Calculated properties

When a complex of a Ga atom occupying a Sn lattice site and an In atom occupying a Sn lattice site in cassiterite (tin(IV) oxide) (charge -1, spin 1/2, about Cs symmetry, nucleus: Sn with 6 O at 2.02 to 2.10 Å, 3.77 Å from the atom with the most spin) is calculated with PBEsol on HSE06 geometries (remark: the isotropic part lacks core polarization), the isotropic ¹¹⁹Sn hyperfine coupling constant A_iso is 30.4 MHz and the anisotropic ¹¹⁹Sn hyperfine coupling constant b (A∥ = a + 2b) is -0.33 MHz.

When a complex of a S atom occupying an O lattice site and a Zr atom occupying a Si lattice site in low quartz (silicon(IV) oxide) (charge +3, spin 1/2, about C1 symmetry, nucleus: S with 1 O at 1.58 Å and 1 Si at 2.34 Å, part of the defect and with the most spin) is calculated with PBEsol on HSE06 geometries (remark: the isotropic part lacks core polarization), the isotropic hyperfine parameter a for ³³S is 22.6 MHz and the b(³³S) [A∥ = a + 2b] is 73.4 MHz.